Calculated properties

1. zinc blende Si0.5Ge0.5 [F-43m], (001) in-plane biaxial strain of +1%, no out-of-plane cell relaxation: PET-OMat-S (machine-learned potential) energy relative to the unstrained cell 2.183 meV/atom, mean in-plane stress, positive in tension 1.600 GPa
2. B2 MgLa [Pm-3m], [001] axis strained uniaxially by -2%: PET-OMat-S (machine-learned potential) energy relative to the unstrained cell 0.508 meV/atom, uniaxial stress, positive in tension -0.257 GPa
3. zinc blende cadmium selenide [F-43m], +1.6% (001) biaxial strain: Stillinger-Weber (force field) energy relative to the unstrained cell 4.010 meV/atom, mean in-plane stress, positive in tension 1.423 GPa
4. B2NP [P-4m2], [001] axis strained uniaxially by +4.5%: DFT (r2SCAN) energy relative to the unstrained cell 25.60 meV/atom, uniaxial stress, positive in tension 21.36 GPa
5. cubic SrF2 [Fm-3m], -1.6% biaxial strain in the (001) plane: PBE+D3(BJ) energy relative to the unstrained cell 3.703 meV/atom, mean in-plane stress, positive in tension -2.189 GPa
6. SrAlSiH [P3m1], (0001) in-plane biaxial strain of -2.25%, no out-of-plane cell relaxation: DFT (r2SCAN) energy relative to the unstrained cell 12.44 meV/atom, mean in-plane stress, positive in tension -4.777 GPa
7. HfNiGe [F-43m], (001) in-plane biaxial strain of -3.6%, no out-of-plane cell relaxation: PET-OMat-S (machine-learned potential) energy relative to the unstrained cell 50.91 meV/atom, mean in-plane stress, positive in tension -14.82 GPa
8. LaAuGe [P63mc], +0.75% (0001) biaxial strain: PET-MAD-S 1.6 (machine-learned potential) (remark: doubtful) energy relative to the unstrained cell 1.280 meV/atom, mean in-plane stress, positive in tension 1.121 GPa